ZrHfO4 in P21, Pb-for-Zr substitution, ordered alloy
functional: r2SCAN with HSE06 band edges
remark: such peaks were too low in GaN
emission peak if radiative (electron capture at charge -1): 1.95 eV

Al2SbAs in P-4m2, interstitial Zn, an ordered alloy
functional: r2SCAN+rVV10 with HSE06 band edges
remark: a lower state may be missing; such peaks were too low in GaN
emission peak if radiative (hole capture at charge 0): 0.80 eV

cubic Al3InAs4 in P-43m, P in an interstitial position, ordered alloy
functional: r2SCAN with HSE06 band edges
remark: a lower state may be missing; such peaks were too low in GaN
emission peak if radiative (hole capture at charge -1): 0.98 eV

MgZn7Se8 in F-43m, interstitial Cr, an ordered alloy
functional: r2SCAN with HSE06 band edges
remark: a lower state may be missing; such peaks were too low in GaN
emission peak if radiative (electron capture at charge +2): 1.18 eV

cubic CdMg3Te4 in P-43m, Sn-for-Cd substitution, ordered alloy
functional: r2SCAN+rVV10 with HSE06 band edges
remark: such peaks were too low in GaN
emission peak if radiative (electron capture at charge +1): 1.15 eV

rhombohedral AlLaO3, Gd-for-Al substitution
functional: r2SCAN with HSE06 band edges + a polaron self-interaction correction
remark: such peaks were too low in GaN
emission peak if radiative (electron capture at charge +1): 3.29 eV

cubic Zn3MgSe4 in P-43m, Ti-for-Mg substitution, ordered alloy
functional: r2SCAN with HSE06 band edges
remark: such peaks were too low in GaN; this method missed its lab check on levels
emission peak if radiative (hole capture at charge 0): 1.33 eV

LiNbO3-type TaLiO3, Bi-for-Li substitution
functional: r2SCAN with HSE06 band edges
remark: an unsure finite-size correction; such peaks were too low in GaN
emission peak if radiative (electron capture at charge +4): 2.39 eV

monoclinic Al7GaN8 in Cm, Pt in an interstitial position, ordered alloy
functional: r2SCAN with HSE06 band edges
remark: a lower state may be missing; not converged with the cell's size; such peaks were too low in GaN
emission peak if radiative (electron capture at charge +1): 2.22 eV

rhombohedral TiZrPb2O6 in R3m, Pd in an interstitial position
functional: r2SCAN with HSE06 band edges
remark: a lower state may be missing; a charge may not be stable; such peaks were too low in GaN
emission peak if radiative (hole capture at charge +1): 0.99 eV

cubic Al3InP4 in P-43m, C in an interstitial position, ordered alloy
functional: r2SCAN with HSE06 band edges
remark: a lower state may be missing; a charge may not be stable; such peaks were too low in GaN
emission peak if radiative (hole capture at charge 0): 1.26 eV

MgZnO2 in Pmc21, interstitial B, an ordered alloy
functional: r2SCAN with HSE06 band edges
remark: a lower state may be missing; such peaks were too low in GaN
emission peak if radiative (hole capture at charge +1): 0.99 eV

tetragonal ZnMgSe2 in P-4m2, Mn in an interstitial position, ordered alloy
functional: r2SCAN+rVV10 with HSE06 band edges
remark: a lower state may be missing; such peaks were too low in GaN
emission peak if radiative (hole capture at charge +1): 0.98 eV

cubic Zn4SeS3 in P-43m, C-for-S substitution, ordered alloy
functional: r2SCAN with HSE06 band edges
remark: such peaks were too low in GaN
emission peak if radiative (hole capture at charge -2): 1.37 eV

alpha-quartz GeO2, Ni in an interstitial position
functional: r2SCAN with HSE06 band edges
remark: a lower state may be missing; an unsure finite-size correction; such peaks were too low in GaN
emission peak if radiative (hole capture at charge +1): 1.70 eV

tetragonal AlInP2 in P-4m2, Re-for-Al substitution
functional: r2SCAN with HSE06 band edges
remark: such peaks were too low in GaN
emission peak if radiative (electron capture at charge +1): 1.38 eV

tetragonal ZrSiO4 in I41/amd, Pb-for-Zr substitution
functional: r2SCAN with HSE06 band edges
remark: may be too deep; a charge may not be stable; such peaks were too low in GaN
emission peak if radiative (hole capture at charge -1): 2.50 eV

corundum-type Ga2O3, Sr-for-Ga substitution
functional: r2SCAN with HSE06 band edges + a polaron self-interaction correction
remark: such peaks were too low in GaN; this method missed its lab check on levels
emission peak if radiative (electron capture at charge 0): 1.81 eV

1T-HfS2 in P-3m1, Au-for-Hf substitution
functional: r2SCAN+rVV10 with HSE06 band edges
remark: a charge may not be stable; such peaks were too low in GaN
emission peak if radiative (electron capture at charge 0): 0.60 eV